Computed values

| crystal | space group | case | method | tensile surface stress averaged over directions [N/m] |
|---|---|---|---|---|
| CoNi7Si8 | P-1 | (01-1) surface plane, Ni-terminated, with Si, Ni, Si, Si and Ni beneath | r2SCAN | 1.9 |
| lead fluoride sulfate (Pb2(SO4)F2) | C2/c | (31-1) surface plane, PbO3F-terminated, with S beneath | r2SCAN | 0.7 |
| germanium triphosphide (GeP3) | R-3m | (10-14) surface plane, terminated by 2 P, with P beneath | r2SCAN | 0.1 |
| Hg3ZnS4 | P-43m | (100) surface plane, terminated by a half-occupied layer of Hg, with 2 S beneath | r2SCAN+rVV10 | 0.2 |